With r²SCAN, we obtain for AuPt in P-6m2 a cell volume per atom of 20 Å^3/atom.